DFT results

| compound | symmetry | system | method | cell volume per atom [Å3/atom] |
|---|---|---|---|---|
| Al3N8V3 | P-6 | uniaxial [1-100] strain of +0.8% | DFT-PBEsol | 12.4 |